DFT results

Q: What does PBE give for ScGa2AlO6 (R3, No. 146)?
A: The electron effective mass m* is 0.35 m_e.

Task: estimate the r²SCAN result for Na3AsSe3 (R3c, No. 161).
Answer: electron effective mass m* 0.94 m_e